Calculated properties

At the MACE-MPA-0 (machine-learned potential) level, ordered Ge<sub>0.875</sub>Si<sub>0.125</sub> [Cm] (shear strain of +6.75% between the [100] and [010] directions) shows an E<sub>strained</sub> − E<sub>unstrained</sub> of 11.11 meV atom⁻¹ and a stress in shear of 2.242 GPa.
According to r²SCAN, intermetallic Au<sub>2</sub>InZn<sub>3</sub> [P-4m2] (constrained to the Au<sub>2</sub>InAl<sub>3</sub> lattice) has an avg. NN distance r<sub>NN</sub> of 2.647 Å and a mean radius of the first coordination shell around the zinc site of 2.790 Å.
At the r²SCAN level, HfAuCuIn [F-43m] shows a formation energy per atom of -0.30 eV per atom.
At the r²SCAN level, TaCa<sub>2</sub>NO<sub>3</sub> [Cmcm] shows a formation energy per atom of -2.80 eV per atom.
At the r²SCAN level, intermetallic Sc<sub>2</sub>MoAl<sub>2</sub>Ga [C2/m] (remark: without LO-TO splitting) shows a highest phonon wavenumber at q = 0 (without LO–TO splitting) of 428 cm^-1.
According to HSE, the scandium cobalt oxide Sc<sub>6</sub>CoO<sub>12</sub> [R-3] (remark: doubtful: the run may have ended in a false, metastable or unconverged electronic or spin state) has a maximum site-projected spin moment of 1.673 μB.
According to PBEsol+SOC, intermetallic TiAg<sub>3</sub> [P6<sub>3</sub>/mmc] (+1% equibiaxial strain in (0001)) has a density of states within about 0.2 eV of the Fermi energy of 1.042 states/eV per atom, a maximum site-projected spin moment of 0.641 μB and a magnitude of the largest atomic orbital magnetic moment of 0.009 μB.
At the GW (G0W0 from PBE) level, beta-NaS shows a computed smallest direct gap of 2.959 eV.
At the PET-OMat-S (machine-learned potential) level, intermetallic Mg<sub>2</sub>TiRh<sub>4</sub>In [P4/mmm] shows a formation energy per atom of -0.65 eV per atom.
According to HSE, the lead cadmium selenide PbCdSe<sub>2</sub> [Pmc2<sub>1</sub>] has a formation energy per atom of -0.59 eV per atom.
At the GGA-PBEsol level, the copper zinc zirconium selenide Cu<sub>2</sub>ZnZrSe<sub>4</sub> [I-42m] shows a formation energy per atom of -0.59 eV per atom.
According to optB86b-vdW, Mn2GeSe4 [Cmmm] (remark: not the ground state) has a net spin moment of 0.00 μB/atom.
According to r²SCAN, intermetallic TiWCu [P4/nmm] has a phonon-induced electrical resistivity parallel to the basal plane at 300 K of 11.78 μΩ-cm, a phonon contribution to the c-axis resistivity at 300 K of 23.97 μΩ-cm, an electron-phonon mass enhancement parameter λ of 0.270 and an electronic mean free path ℓ at 300 K of 9.454 nm.
According to HSE12s, Ag [Fm-3m] (uniaxial strain ∥ [110]: +1%) has a computed E<sub>gap</sub> of 0.00 eV. Measurements on unstrained Ag (Fm-3m) find a band gap of 0 eV (a metal, no gap).
According to HSE12, Ti<sub>2</sub>NAs [R3m] has a density of states within about 0.2 eV of the Fermi energy of 0.129 states/eV per atom.
According to HSE, trigonal BaSi<sub>2</sub> (uniaxial strain ∥ [0001]: +2.4%) has a computed E<sub>gap</sub> of 0.00 eV. In experiments on unstrained BaSi2 (Pnma), the band gap is 1.3 eV.
According to GGA-PBEsol, the hafnium cobalt germanide HfCoGe<sub>2</sub> [P4/nmm] (+4.5% equibiaxial strain in (110)) has a lowest Γ-point phonon frequency excluding acoustic modes (imaginary reported as negative) of 79.92 cm^-1.
According to GGA-PBEsol, CoSiN<sub>2</sub> [P6<sub>3</sub>/mmc] has a density of states within about 0.2 eV of the Fermi energy of 0.899 states/eV per atom, a modulus of rigidity (Hill average) of 94.75 GPa, a VRH Young's modulus of 251.0 GPa, a stiffness matrix element C11 of 278.8 GPa, a stiffness matrix element C12 of 155.6 GPa and a stiffness matrix element C13 of 201.3 GPa.
At the r²SCAN level, intermetallic TaIrCu<sub>2</sub> [I4/mmm] shows a ρ<sub>0λ</sub> within the basal plane of 7.650 10⁻¹⁶ Ω m² and a ρ<sub>0λ</sub> along c of 33.84 10⁻¹⁶ Ω m².
According to r²SCAN, intermetallic CoPtCu<sub>10</sub> [C2/m] (at a pressure of 3 GPa) has a cell volume per atom of 11.7 Å³/atom.
At the B3PW91 level, ordered Cd<sub>0.4</sub>Zn<sub>0.6</sub>Te [I-4m2] shows a computed smallest direct gap of 2.084 eV. When Cd0.4Zn0.6Te (alloy, zinc blende, F-43m) is measured, the optical gap is 1.7 eV (film, direct; thermally evaporated, annealed at 400 C in Ar, UV-VIS-NIR spectroscopy).
According to TM, intermetallic NbMoPd [P4/nmm] has a density of states within about 0.2 eV of the Fermi energy of 0.675 states/eV per atom.
According to r²SCAN, La2PdTe [R-3m] has a cell volume per atom of 31.5 Å³/atom.
According to GGA-PBEsol, intermetallic Ni<sub>3</sub>In<sub>2</sub>Sn [P6/mmm] has a lowest Γ-point phonon frequency excluding acoustic modes (imaginary reported as negative) of 85.40 cm^-1, a phonon-induced electrical resistivity parallel to the basal plane at 300 K of 18.02 μΩ-cm, a phonon contribution to the c-axis resistivity at 300 K of 4.665 μΩ-cm, an electron-phonon mass enhancement parameter λ of 0.194 and an electronic mean free path ℓ at 300 K of 14.01 nm.
According to r²SCAN+D4, the potassium copper chloride KCuCl<sub>2</sub> [I-42d] (+1.5% equibiaxial strain in (001)) has a lowest Γ-point phonon frequency excluding acoustic modes (imaginary reported as negative) of 50.33 cm^-1, a direction-averaged optical dielectric constant of 3.165 and a long-wavelength refractive index n<sub>∞</sub> averaged over polarisation directions of 1.779.
At the GGA-PBEsol level, AlO [Immm] shows a crystal density of 2.846 g/cm3, an avg. NN distance r<sub>NN</sub> of 1.893 Å, an a of 3.218 Å, a unit-cell edge length b of 3.750 Å, a cell length c of 8.314 Å and a mean Al-site bond distance (CN = 4) of 1.928 Å.
At the LDA level, the barium scandium silver oxide Ba<sub>2</sub>ScAgO<sub>4</sub> [P4/mmm] shows a lowest Γ-point phonon frequency excluding acoustic modes (imaginary reported as negative) of 80.89 cm^-1, a direction-averaged optical dielectric constant of 4.965, a long-wavelength refractive index n<sub>∞</sub> averaged over polarisation directions of 2.228 and a n<sub>e</sub> − n<sub>o</sub> of 0.095.
According to GGA-PBEsol, SrCaZn2Sn2 [P3m1] (remark: without LO-TO splitting) has a highest phonon wavenumber at q = 0 (without LO–TO splitting) of 194 cm^-1.
At the HSE level, the magnesium zinc telluride MgZn<sub>2</sub>Te<sub>3</sub> [Pmn2<sub>1</sub>] shows a computed smallest direct gap of 2.462 eV.
According to LDA (VWN), intermetallic NbCu<sub>2</sub>Al [P6<sub>3</sub>/mmc] has a density of states within about 0.2 eV of the Fermi energy of 0.327 states/eV per atom.
According to r²SCAN, the cesium rubidium lithium iodide CsRbLi<sub>2</sub>I<sub>4</sub> [Imm2] (-2% equibiaxial strain in (100)) has a lowest Γ-point phonon frequency excluding acoustic modes (imaginary reported as negative) of 15.65 cm^-1, a direction-averaged optical dielectric constant of 2.965 and a long-wavelength refractive index n<sub>∞</sub> averaged over polarisation directions of 1.722.
According to SevenNet-0 (machine-learned potential), intermetallic MgSrPdAg [R3m] has a bulk modulus B of 43 GPa.